Computed values

Calculations on Pb3HgTe4 [P4/mmm, No. 123] (at p = 2 GPa) with r2SCAN meta-GGA (remark: doubtful: the average over energy may be far from the value at the Fermi level itself, and can even change the other way) yield a DOS within ~0.2 eV of EF of 0.321 states/eV per atom.